{"formula": "FrGd2F7", "sg": "Cmmm", "xc": "r2SCAN shifted to the HSE06 gap", "long-wavelength index of refraction": 1.50, "ε_inf": 2.25, "optical constant n at 589 nm": 1.51, "long-wavelength birefringence": 0.011, "Δn at 589 nm": 0.011, "Abbe no.": 96}
{"formula": "MgCoIn4", "sg": "I4/mcm", "xc": "r2SCAN", "average volume of magnesium atoms by Bader partitioning [Å^3]": 6.6, "average volume of cobalt atoms by Bader partitioning [Å^3]": 18.1, "average volume of indium atoms by Bader partitioning [Å^3]": 25.7}
{"formula": "HfAgGa", "sg": "P-6m2", "xc": "r2SCAN", "average volume per atom [Å3/atom]": 17.8}
{"formula": "Zn2NiMn3O8", "sg": "C2/m", "xc": "r2SCAN+U", "depth of the other spin channel's band edge below the valence band maximum [eV]": 1.11, "CBM offset between the two spin channels [eV]": 1.24}
{"formula": "Th6As2P3S", "sg": "C2/m", "xc": "r2SCAN+rVV10", "Th 6d PDOS at EF (states/eV/Th atom)": 0.57, "Th 5f PDOS at EF (states/eV/Th atom)": 0.36, "As 4s PDOS at EF (states/eV/As atom)": 0.003, "As 4p PDOS at EF (states/eV/As atom)": 0.091, "P 3p PDOS at EF (states/eV/P atom)": 0.077, "S 3p PDOS at EF (states/eV/S atom)": 0.047}
{"formula": "SmCuSb2", "sg": "P4/nmm", "xc": "r2SCAN", "average QTAIM charge of Sm [e]": 1.54, "average QTAIM charge of Cu [e]": -0.09, "average QTAIM charge of Sb [e]": -0.73}
{"formula": "Sb3AsS6", "sg": "P21/m", "xc": "r2SCAN+rVV10", "b-axis hole effective mass [mₑ]": 0.66, "hole eff. mass (5° from bc-plane normal) [mₑ]": 2.3, "effective mass of holes at 5° to the c-axis [mₑ]": 6.3}
{"formula": "Y5MgSe6", "sg": "C2/m", "xc": "r2SCAN", "unscreened Drude ħω_p [eV]": 3.41, "minimum unscreened plasma energy over polarizations [eV]": 2.92, "lowest plasmon frequency [eV]": 2.54, "energy width of the transparent range above the plasmon [eV]": 0.00, "localised surface plasmon Q factor (−ε1/ε2) for 633 nm light": 1.7, "percentage of solar radiation absorbed by an opaque slab [%]": 39}
{"formula": "MoMnNi6", "sg": "P4/mmm", "xc": "r2SCAN", "ωp [eV]": 2.09, "rms band velocity at the Fermi level [×10⁵ m/s]": 2.51, "product of resistivity and mean free path [×10⁻¹⁶ Ω m²]": 35.0, "ωp,min [eV]": 1.34, "max. plasma freq. [eV]": 2.37, "product of bulk resistivity and mean free path (ρ0λ) along the optimal axis [×10⁻¹⁶ Ω m²]": 26.2}
{"formula": "LaPtIn", "sg": "P-62m", "xc": "r2SCAN", "average QTAIM charge of La [e]": 1.51, "average QTAIM charge of Pt [e]": -1.60, "average QTAIM charge of In [e]": 0.09}
{"formula": "Y2Ag5F12", "sg": "C2/m", "xc": "HSE06", "highest Ag on-site moment magnitude within atom-centered spheres [μ_B]": 0.54}
{"formula": "BiTiSbO6", "sg": "P312", "xc": "r2SCAN", "ratio of bulk modulus to shear modulus": 2.24, "speed of longitudinal sound waves [km/s]": 5.96, "speed of sound (transverse waves) [km/s]": 3.15, "Debye velocity [km/s]": 3.52, "characteristic Debye temperature Θ [K]": 445, "theoretical minimum κL [W/(m·K)]": 1.2}
{"formula": "Ca8Zn2Ga", "sg": "Cm", "xc": "r2SCAN", "ΔEf [eV per atom]": -0.12}
{"formula": "Cu4AuZn4", "sg": "I4/mmm", "xc": "r2SCAN", "reflectivity at 450 nm [%]": 60, "reflectivity at 550 nm [%]": 57, "reflectivity at 633 nm [%]": 82, "reflectivity at 650 nm [%]": 86}
{"formula": "Ba6Sn2NS", "sg": "Fm-3m", "xc": "r2SCAN+rVV10", "ε2 at 0.5 eV excluding the intraband (Drude) term": 8.3, "ε2 at 0.75 eV excluding the intraband (Drude) term": 3.1, "ε2 at 1 eV excluding the intraband (Drude) term": 0.90, "ε2 at 1.25 eV excluding the intraband (Drude) term": 3.0, "ε2 at 1.5 eV excluding the intraband (Drude) term": 5.3, "ε2 at 2 eV excluding the intraband (Drude) term": 8.0}
{"formula": "Li2CuCdCl6", "sg": "C2/c", "xc": "r2SCAN+U", "average volume of lithium atoms by Bader partitioning [Å^3]": 3.7, "average volume of copper atoms by Bader partitioning [Å^3]": 11.4, "average volume of cadmium atoms by Bader partitioning [Å^3]": 16.0, "average volume of chlorine atoms by Bader partitioning [Å^3]": 31.1}
{"formula": "ThTcAl", "sg": "Pnma", "xc": "r2SCAN", "ε2 at 0.5 eV excluding the intraband (Drude) term": 57, "ε2 at 0.75 eV excluding the intraband (Drude) term": 59, "ε2 at 1 eV excluding the intraband (Drude) term": 42, "ε2 at 1.25 eV excluding the intraband (Drude) term": 28, "ε2 at 1.5 eV excluding the intraband (Drude) term": 23, "ε2 at 2 eV excluding the intraband (Drude) term": 27}
{"formula": "Au4ZnSn", "sg": "P2/m", "xc": "r2SCAN", "ε2 at 0.5 eV excluding the intraband (Drude) term": 80, "ε2 at 0.75 eV excluding the intraband (Drude) term": 64, "ε2 at 1 eV excluding the intraband (Drude) term": 51, "ε2 at 1.25 eV excluding the intraband (Drude) term": 39, "ε2 at 1.5 eV excluding the intraband (Drude) term": 26, "ε2 at 2 eV excluding the intraband (Drude) term": 14}
{"formula": "La2CuCdAs2O2", "sg": "P-4m2", "xc": "r2SCAN", "O 2p electron count per atom (filled states)": 4.7, "band center ε_2p − EF of occupied O states [eV]": -3.49}
{"formula": "Zr3Te", "sg": "P4/mmm", "xc": "r2SCAN", "density of states at the Fermi level [per eV per atom]": 0.72}
{"formula": "Li13In3", "sg": "Fd-3m", "xc": "r2SCAN", "reflectivity at 450 nm [%]": 53, "reflectivity at 550 nm [%]": 65, "reflectivity at 633 nm [%]": 83, "reflectivity at 650 nm [%]": 84}
{"formula": "Cs3KTe2O8", "sg": "P-3m1", "xc": "r2SCAN", "ΔEf [eV per atom]": -1.54}
{"formula": "HfAgAu2", "sg": "Pmmn", "xc": "r2SCAN", "ε2 at 3 eV excluding the intraband (Drude) term": 8.9, "ε2 at 5 eV excluding the intraband (Drude) term": 11}
{"formula": "TaFeSi2", "sg": "Immm", "xc": "r2SCAN", "net magnetization [μ_B/atom]": 0.00}